Calculated properties

2H-aluminium nitride, nitrogen vacancy complexed with beryllium on the aluminum site, charge -1, spin 1/2, about Cs symmetry, nucleus: Al with 4 N at 1.86 to 1.91 Å, 5.86 Å from the atom with the most spin, mean of 2 alike
functional: r2SCAN on HSE06 geometries
remark: the sign means little, as η is near 1
quadrupole coupling constant CQ(²⁷Al): 2.76 MHz

GaEt3 adsorbed on chlorinated rutile TiO2(110), with 2.6 terminal Cl and 2.6 bridging Cl per nm², coverage 0.87 per nm², reacted: split into GaC4H10 (on Cl) and C2H5 (on O), 1 Ga-C bond opened
functional: r2SCAN+rVV10
remark: not checked against measurements; depends on the slab's thickness; other products may be lower
E_ads for reactive adsorption from the gas phase (negative if exothermic): -1.67 eV

Bi_i in amorphous La2O3, q = 0, average of the lowest-energy sites of the cells
functional: r2SCAN
remark: this method missed its lab check; a learned potential made the glass
shortest interatomic distance from Bi: 2.38 Å

amorphous In-Ga oxide (In:Ga = 1:1), O atom (of a hydroxyl; neighbours Ga at 1.88 Å (which has 4 O), In at 2.12 Å (6 O); H at 0.994 Å; 0.99 Å from the defect) at interstitial H (charge +1; as a hydroxyl; nearest metals Ga at 2.5 Å, In at 2.7 Å, In at 2.7 Å, Ga at 2.8 Å and In at 3.1 Å)
functional: HSE06 on r2SCAN geometries
remark: such values missed their lab check; a learned potential made the glass
¹⁷O C_Q: 6.05 MHz
quadrupole asymmetry parameter η: 0.73

c-boron nitride, boron vacancy complexed with carbon on the boron site, charge -2, Cs symmetry, atom: the defect's C, with 4 N as neighbours
functional: r2SCAN
highest single-atom vibrational wavenumber with all other atoms frozen: 1040 cm^-1
Einstein wavenumber along the intermediate principal axis (all other atoms fixed): 916 cm^-1
single-atom vibrational frequency in the softest direction with all other atoms frozen: 803 cm^-1

aqueous cleavage of the Si-C bond of Si(OH)-CH2 at a corner of the cage Si4(CH2)6, whose other corners bear H (a cluster model of SiC) by acid hydrolysis with H3O⁺, 3 additional explicit water molecules, 1 M etchant, dissociative pathway
functional: ωB97M-V/SMD//B3LYP-D4
remark: this method missed its lab check; no saddle was found, so a constrained structure stands in for it; probably too high, as the hydronium must stay beside the bond
Gibbs energy at 25 °C of the second transition state, where the silicon–oxygen bond forms, referenced to infinitely separated reactants: 81.4 kJ mol⁻¹

alpha-aluminum(III) oxide (R-3c, rhombohedral), chromium on the aluminum site, charge +1, spin 1, about C1 symmetry, nucleus: O with 1 Cr at 1.84 Å and 3 Al at 1.89 to 2.04 Å, 1.84 Å from the atom with the most spin
functional: r2SCAN on HSE06 geometries
remark: in a test radical the isotropic part was over 25% off the all-electron value
¹⁷O isotropic hyperfine coupling constant: 1.75 MHz
electron–nuclear dipolar coupling constant T for ¹⁷O (A∥ = A_iso + 2T): -3.58 MHz

gaseous CHFClBr, name: bromochlorofluoromethane
functional: binary-encounter-Bethe (BEB) theory on G0W0 levels//ωB97X-D3(BJ)
remark: this method missed its lab check
σ_max (total electron-impact ionization): 10.4 Å²

Cd_i in amorphous Si3N4, net charge +2, Fermi energy at midgap, cell average over ground-state sites
functional: DD-PBE0 on r2SCAN geometries
remark: not checked against measurements; a learned potential made the glass; the guest binds to a flaw of the glass in some cells
solution energy referenced to the isolated Cd atom: 0.86 eV

protolytic ligand substitution of RhCl(PF3)2(g) with CH3CH(CH3)OH(g) that produces Rh(CH3CH(CH3)O)(PF3)2(g) and releases HCl(g)
functional: r2SCAN-D4//ωB97X-D3(BJ)
remark: the same calculation in ωB97M-V missed its lab check on transition metals' reaction enthalpies
enthalpy change of the reaction at 298 K: 65.6 kJ mol⁻¹

hexagonal La2O3 (P-3m1), Hf on La's site next to a vacancy of O, charge +1, on the O site with 6 La at 2.73 Å
functional: r2SCAN
remark: leaves out electrons in basins with no nucleus
Bader charge of one O atom 4.2 Å from the defect center: -1.38 e
Bader charge of one La atom 4.3 Å from the defect center: 1.97 e
Bader charge of one O atom 4.3 Å from the defect center: -1.38 e
Bader charge of one La atom 4.9 Å from the defect center: 2.09 e
Bader charge of one La atom 5.0 Å from the defect center: 2.09 e

bixbyite diindium trioxide, indium vacancy complexed with magnesium on the indium site, In sites: CN = 6 to O, d_avg = 2.18 Å, and CN = 6 to O, d_avg = 2.19 Å, M = 2 μB (q = 0), 1 μB (q = -1)
functional: r2SCAN
remark: such barriers missed their lab check, and real ones can be far lower
classical electron trapping barrier from configuration-coordinate potential energy curves, defect charge 0 before capture: 0.09 eV

pristine (0001) facet of Re, ordered monolayer of the amine C10H6F17N (R-NH2 → RNH2*, R = 1H,1H,2H,2H-perfluorodecyl)
functional: rev-vdW-DF2
remark: this kind of calculation missed its lab check
surface density that minimises the energy per adsorbed molecule (2.54, 3.05 and 3.81 compared): 2.54 molecules/nm²

amorphous ZrF4 (a-ZrF4), reaction Zr* + 4 F* + 2 H2(g) → Zr vacancy + ZrH2F2(g) + 2 HF(g) at a top Zr atom (originally bonded to 6 F), 1.39 nm² slab cell
functional: r2SCAN+rVV10
remark: this method missed its lab check on which materials etch; one site of one small amorphous model
overall reaction energy per atom removed: 7.60 eV

water-induced In–O bond scission in aqueous In(OH)F(H2O)-OIn(OH)2(H2O) (a molecular model of In2O3), neat H₂O, hydrolytic route, 3 added explicit H₂O
functional: ωB97M-V/SMD//B3LYP-D4
remark: this method missed its lab check; includes the metal's uptake of water; the metal may hold too few waters; forms with a further bridge, which can be much lower, were left out
G(reactant complex) − G(separated reactants) at 25 °C: -61.5 kJ mol⁻¹
Gibbs free energy of activation for In–O bond cleavage at 25 °C relative to the separated reactants: -23.7 kJ mol⁻¹
Gibbs energy ΔG of the post-reactive complex relative to the reactants at infinite separation (25 °C): -32.9 kJ mol⁻¹

(101) face of alpha-cristobalite SiO2 carrying 4.9 hydroxyls per square nanometre as single silanols, O atom (in CHCuO2; bonded to C and Cu; one of 2 alike) of the adsorbed product of the step O-Cu(hfac)* + HCOOH → O-Cu(O2CH)* + Hhfac (earlier: Cu(hfac)2 binds at O-H and loses hfac as Hhfac), 0.61 nm⁻² coverage
functional: HSE06 ΔSCF on r2SCAN+rVV10 geometries
remark: its lab check passed, but had no case like this; the product may have lower forms
O 1s binding energy (referenced to the vacuum level of the adsorbate-free surface, calibrated to one measured line): 537.87 eV
O 1s relative binding energy (substrate line set to zero): -0.09 eV